Task: estimate the DD-PBE0 on HSE06 geometries result for the point defect Wᵢ in alpha-Al₂O₃ (R3̄c) (charge +2, spin 1, about S6 symmetry, nucleus: W with 6 O at 2.08 Å and 2 Al at 2.31 Å, part of the defect and with the most spin) (remark: transition-metal guests' couplings missed their lab check; the orbital term is left out, and may be large; the isotropic part lacks core polarization).
Answer: axial ¹⁸³W hyperfine coupling b (A∥ = a + 2b) -9.96 MHz

Task: estimate the DD-PBE0 on HSE06 geometries result for the point defect Wᵢ in zinc-blende SiGe (an ordered alloy, charge +1, spin 1/2, about C3v symmetry, nucleus: W with 4 Si at 2.44 to 2.52 Å and 6 Ge at 2.79 to 2.87 Å, part of the defect and with the most spin) (remark: transition-metal guests' couplings missed their lab check; sensitive to the k-mesh; rough, as it's sensitive to the k-mesh; the orbital term is left out, and may be large; the isotropic part lacks core polarization).
Answer: axial ¹⁸³W hyperfine coupling b (A∥ = a + 2b) 6.82 MHz

Task: estimate the HSE06 result for the (Mg(Zn) + W(In)) complex in InGaZnO₄ (P2/m) (Ga and Zn ordered in rows, charge +2, spin 1/2, on the In site with 6 O at a mean 2.19 Å, about C1 symmetry, nucleus: W with 6 O at 1.92 to 2.04 Å, part of the defect and with the most spin) (remark: transition-metal guests' couplings missed their lab check; sensitive to the k-mesh; the orbital term is left out, and may be large; the isotropic part lacks core polarization; in a test radical the isotropic part was over 25% off the all-electron value).
Answer: axial ¹⁸³W hyperfine coupling b (A∥ = a + 2b) -33.2 MHz

Q: What does PBEsol on HSE06 geometries give for Sn on Hf's site next to W on Hf's site in monoclinic HfO2 (P21/c) (charge +1, spin 1/2, about C1 symmetry, nucleus: W with 7 O at 1.93 to 2.21 Å, part of the defect and with the most spin) (remark: transition-metal guests' couplings missed their lab check; the orbital term is left out, and may be large; the isotropic part lacks core polarization)?
A: The axial ¹⁸³W hyperfine coupling b (A∥ = a + 2b) is 35.4 MHz.